the wurtzite gallium(III) nitride (10$\bar{1}$0) surface (No. 186) (5.6 Å slab) was studied in r2SCAN, where its ionization energy equals 5.9 eV. Measurements on GaN (P63mc) find an ionisation energy of 7.5 eV (p-type; sum of electron affinity and band gap). Within PBE, the (11-20) surface of MgCd2O3 (P3m1) (5.2 Å film) is found to have a mean distance to the nearest neighbour of 2.022 Å, a distance between the film's outermost nuclei of 3.708 Å and a shortest distance between two atoms of 1.890 Å. The Va$_\text{Mg}^{0}$ defect (site 1 of 2) in MoTaMg$_{2}$O$_{6}$ (No. 146) (40-atom supercell, referenced to the pure elements) was studied in PW91 (remark: not the ground state; doubtful: it includes the strain energy of another functional's geometry), where its formation energy equals 2.6 eV. Within PBEsol, the (001) surface of rock-salt YAs (Fm-3m) (5.7 Å film) is found to have a work function of 3.8 eV. Within PBE, the beta-cobalt (110) surface (6.1 Å slab) (remark: doubtful: it includes the strain energy of another functional's geometry) is found to have a surface energy of 2.5 J/m². When Co (Fm-3m) is measured, the mean surface energy is 1.95 J/m² (solid at melting point). Within PBEsol, the As$_\text{P}$ defect in filled skutterudite Os$_{4}$LaP$_{12}$ (No. 204) (1 out of 24) (remark: doubtful) is found to have a density of states within about 0.4 eV of the Fermi level of 0.236 states/eV per atom. The Ag$_\text{Au}$ defect in fcc gold (1 out of 27) was studied in LDA (remark: doubtful), where its density of states within about 0.4 eV of the Fermi level equals 0.278 states/eV per atom. A neutral Ti vacancy (site 1 of 2) in Hf2Ti4C3N3 (C2) (36-atom cell, from the pure elements) was studied in PET-MAD-S 1.6 (machine-learned potential), where its formation energy equals 5.6 eV. K2Na2PCl (Pmn21) was studied in PET-OMat-S (machine-learned potential), where its volume equals 30 Å³ per atom. Within PBE, a neutral Ga vacancy in GaP (R-3m) (28-atom cell, P-rich) (remark: doubtful: it includes the strain energy of another functional's geometry) is found to have a formation energy of 2.0 eV. Within LDA, a 2D sheet of stannic oxide (SnO$_{2}$) is found to have an electron affinity of 5.9 eV. The Te$_\text{Mo}^{0}$ defect (next to 6 S) in ordered MoSSe$_{0.5}$Te$_{0.5}$ (No. 156) (24-atom supercell, referenced to the pure elements) was studied in r2SCAN (remark: doubtful: it includes the strain energy of another functional's geometry), where its formation energy equals 5.9 eV. IrCo$_{3}$ (No. 44) was studied in MACE-MPA-0 (machine-learned potential), where its volume equals 12 Å³ per atom. Within PBEsol, the N$_\text{C}$ defect (site 1 of 5) in Ta$_{3}$Hf$_{3}$BC$_{5}$ (No. 1) (1 out of 15) is found to have a lattice constant a of 3.203 Å, a lattice constant b of 6.426 Å, a lattice constant c of 7.169 Å, a mean distance from the doped site to its 6 nearest neighbours of 2.272 Å and a change in volume per atom of -0.233 %. Within PBE, NaLi3C2O6 (C2/m) (remark: doubtful) is found to have a theoretical band gap of 4.0 eV. A 2D sheet of SnTaTe$_{4}$ (No. 10) (1L) was studied in PBE+D3(BJ), where its work function equals 4.9 eV. Within r2SCAN, a (010)-oriented film of InScYN$_{3}$ (thickness ≈ 7 Å, indices referred to the ordered cell, Al substituted for the outermost Y) is found to have an electron affinity of 3.6 eV. Within rSCAN, InYAsBr$_{3}$ (No. 47) is found to have a density of states within about 0.4 eV of the Fermi level of 0.366 states/eV per atom. Within PET-MAD-S 1.6 (machine-learned potential), the Ag$_{3}$Br$_{2}$I (110) surface (No. 139) (11.6 Å slab) is found to have a surface energy of 0.1 J/m². Within HSEsol, the vacancy-ordered double perovskite rubidium hexachloropalladate (111) surface (No. 225) (5.7 Å slab) is found to have a theoretical smallest direct gap of 2.729 eV. Within PBE+D3, the (010) face of calcium orthoplumbate (Ca$_{2}$PbO$_{4}$) (No. 55) (19.8 Å slab) is found to have a theoretical smallest direct gap of 1.661 eV. Within r2SCAN, the Ta$_\text{W}$ defect in WIrO$_{5}$ (No. 38) (1 out of 4) is found to have a density of states within about 0.4 eV of the Fermi level of 0.240 states/eV per atom. The (11-20) surface of GaAlNP (R3m) (5.3 Å film) was studied in PBE, where its theoretical band gap equals 0.7 eV. Within LDA, InAl$_{2}$N$_{3}$ (No. 36) is found to have a theoretical widest gap near the Fermi level of 2.150 eV and a theoretical gap between filled and empty levels of 2.150 eV. Within PET-OMAD-S (machine-learned potential), the Nb$_{2}$CN (11$\bar{2}$0) surface (No. 187) (8.9 Å slab) is found to have a surface energy of 2.7 J/m². Within PBEsol, the Mo$_\text{W}$ defect (site 4 of 4) in ordered WS$_{1.75}$Te$_{0.25}$ (No. 156) (1 out of 12) (remark: doubtful: it includes the strain energy of another functional's geometry) is found to have a substitution energy of -0.2 eV. the Ni$_{2}$CoSi$_{6}$ (001) surface (No. 71) (5.7 Å slab) was studied in PBE, where its surface energy equals 1.4 J/m². ordered GeTe$_{0.5}$Se$_{0.5}$ (No. 26) was studied in LDA (remark: doubtful: it includes the strain energy of another functional's geometry), where its formation energy equals -0.1 eV per atom. Within optB86b-vdW, the Zr$_{2}$HfN$_{3}$ (001) surface (No. 71) (9.6 Å slab) (remark: doubtful: it includes the strain energy of another functional's geometry) is found to have a surface energy of 2.9 J/m². Within r2SCAN, the gamma-yttrium pyrosilicate (010) surface (No. 14) (5.4 Å slab) is found to have a surface energy of 1.2 J/m². ordered InAs$_{0.75}$P$_{0.25}$ (No. 215) was studied in PBE, where its volume equals 29 Å³ per atom. A 2D sheet of InBiSe$_{3}$ was studied in PBE+D3(BJ), where its ionization energy equals 5.8 eV.